Q: What does PBEsol give for O₆Pb₂SnTi (Amm2)?
A: The electron effective mass is 0.36 m₀.

Task: estimate the PBE result for AlGa₂InO₆ (P3̄m1).
Answer: heat of formation -1.90 eV per atom

Q: What does PBE give for KLiO₆Ta₂ (R3)?
A: The electron effective mass is 0.67 m₀.

Task: estimate the MACE-MPA-0 (machine-learned potential) result for filled skutterudite CaOs₄Sb₁₂ (Im3̄).
Answer: average volume per atom 24.3 Å³ per atom